When ScC3O6H3 (R3m) is calculated with SCAN (remark: doubtful: it includes the strain energy of another functional's geometry), the E$_f$ is -1.50 eV/atom.

When Ir2Co3 (I4/mmm) is calculated with MVS, the DOS within ~0.2 eV of E$_F$ is 0.975 states/eV per atom, the spin polarization near E$_F$ is -48.87 % and the largest on-site spin moment is 1.957 μB.

We ran mBEEF on Al$_3$In$_3$As$_4$P$_2$ (Cm) (at 1 GPa) and found that its theoretical energy gap is 1.49 eV.

When Ti3Pd2PtGe2Si (Amm2) (+3% uniaxial strain along [001], other dimensions held) is calculated with DFT (r2SCAN), the DOS within ~0.2 eV of E$_F$ is 0.484 states/eV per atom, the E(ε) − E(0) is 10.98 meV/atom and the uniaxial normal stress (compression negative) is 7.580 GPa.

We ran hybrid DFT (HSE06) on Mn$_2$TiSe$_6$ (P$\bar{3}$m1) and found that its magnetic moment is 0.67 μB/atom.

We ran r2SCAN+D3(BJ) on C8H2Cl4O4 (C2/m) (at 4.5 GPa) and found that its theoretical energy gap is 3.43 eV.

When Zn$_5$CdS$_4$Te$_2$ (R3) is calculated with r2SCAN-L, the reciprocal of the direction-averaged inverse hole effective mass is 0.371 m0.

We ran DFT-PBEsol on Fe$_4$PdCo$_2$ (I4mm) and found that its magnetic moment is 2.01 μB/atom.

When ZrTiN$_2$ (P$\bar{6}$m2) is calculated with MACE-MPA-0 (machine-learned potential), the E$_f$ is -1.65 eV/atom.

When SnAlFe (I4mm) (+1.5% biaxial strain in the (001) plane) is calculated with PBEsol+DMFT, the maximum dynamically screened moment of a d shell in the paramagnetic state is 0.911 μB, the largest equal-time local magnetic moment of any d shell is 1.846 μB and the quasiparticle mass enhancement factor m*/m$_b$ is 2.968.

When alpha-Bi$_2$SeO$_5$ is calculated with rVV10, the electron effective mass m* is 0.63 m0.

We ran DFT-PBEsol on Nb$_3$TiCN$_3$ (P3m1) (+0.8% biaxial strain in the (0001) plane) and found that its DOS within ~0.2 eV of E$_F$ is 0.432 states/eV per atom, its E(ε) − E(0) is 1.254 meV/atom and its average in-plane stress (tensile positive) is 2.503 GPa.